Calculated properties

formula, symmetry, case, functional, remark, "change in charged-state formation energy at EF = VBM, q = +1, hydrostatic ΔV/V = -1.5% [meV]", "change in charged-state formation energy at EF = VBM, q = +1, hydrostatic ΔV/V = +1.5% [meV]", "formation enthalpy change of the defect in charge state +1 with -2% equibiaxial strain in the (001) plane, Fermi energy at the valence-band edge [meV]", "formation enthalpy change of the defect in charge state +1 with +2% equibiaxial strain in the (001) plane, Fermi energy at the valence-band edge [meV]", "formation energy at -1% strain under [100] uniaxial stress relative to the unstrained crystal, charge state +1, energetically most favourable orientation, Fermi level at the valence band maximum [meV]", "formation energy at +1% strain under [100] uniaxial stress relative to the unstrained crystal, charge state +1, energetically most favourable orientation, Fermi level at the valence band maximum [meV]"
wurtzite AlN, P63mc, "C on N's site next to S on N's site, in its lowest form at each charge", DFT-HSE06, not checked against measurements, 310, -303, 552, -531, 87, -101